Simulation summary

PBEsol+DMFT gives tusionite (MnB₂SnO₆) a largest paramagnetic-state d-shell local moment at long times of 4.873 μ_B and a largest instantaneous d-electron local moment of 4.885 μ_B. r2SCAN+rVV10+SOC gives substitutional Bi on the Ti site (BiTi) (site 2 of 2) in TaTi₂SnSe₈ in P3m1, trigonal (25% Bi-doped) an electronic DOS in a window of about ±0.4 eV centered on the Fermi energy of 0.362 states/eV per atom. PBEsol+U gives As substituting for Cu in delafossite LaCuO2 in R-3m (1 in 8) (remark: doubtful: differences from other cells or methods may come from unequal k-meshes, smearings or other settings) a largest local magnetic moment (spin contribution) of 1.147 μ_B. LDA predicts that substitutional Cd on the In site (CdIn) (site 5 of 5) in In₇GaTe₈ in C2, monoclinic (1 out of 14) (remark: doubtful: it includes the strain energy of another functional's geometry) has a substitution energy of 0.0 eV. r²SCAN gives a Ca₂Hf₃O₈(100) slab in C2/m, monoclinic (5.2 Å slab) an ionization potential of 4.4 eV. RS-DDH predicts that a neutral missing Mg atom (VMg) in KMgCuS₂ in P2/c, monoclinic (40-atom simulation cell) (remark: doubtful: a hybrid seldom loses a moment, so this one has probably kept a false state from its start) has a theoretical maximum gap around the Fermi energy of 2.659 eV, a theoretical HOMO-LUMO gap of 1.249 eV, a net magnetic moment of the simulation cell (spin only) of 0.000 μ_B and a largest local magnetic moment (spin contribution) of 0.411 μ_B. HSE gives a TiNi₄Al₅(110) slab in P4/mmm, tetragonal (8.0 Å slab) an electronic DOS in a window of about ±0.2 eV centered on the Fermi energy of 0.375 states/eV per atom. r²SCAN predicts that a FrRb₂Br₃(101̄0) slab in P3̄m1, trigonal (12.8 Å slab) has a surface energy per unit area of 0.3 J m⁻². HSEsol predicts that Zr₄VIrGa₂ in I4/mmm, tetragonal (remark: doubtful: it includes the strain energy of another functional's geometry) has a ΔE_mix vs. I4/mmm Zr₅IrGa₂ and I4/mmm V₅IrGa₂ of -91.70 meV per atom. SevenNet-0 (machine-learned potential) predicts that InAl₅N₃As₃ in Cm, monoclinic has a G_VRH of 31.32 GPa, a modulus of elasticity (Hill average) of 83.88 GPa, a ν_VRH of 0.339 and a Vickers hardness (empirical model) of 4.729 GPa. HSE predicts that B substituting for Hg in zinc-blende HgSe in F-43m (12.5% B) (remark: doubtful) has a theoretical maximum gap around the Fermi energy of 0.415 eV. Measurements on undoped HgSe (F-43m) find a band gap of 0.0 eV (zero-gap material). GGA-PBEsol gives a neutral Rh-on-Pu antisite defect (RhPu) in PuRhGa in P31m, trigonal (27-atom simulation cell) (remark: not the ground state) an electronic DOS in a window of about ±0.4 eV centered on the Fermi energy of 1.902 states/eV per atom, a spin polarisation in the vicinity of the Fermi level of 73.03 %, a net magnetic moment of the simulation cell (spin only) of 39.66 μ_B and a largest local magnetic moment (spin contribution) of 4.707 μ_B.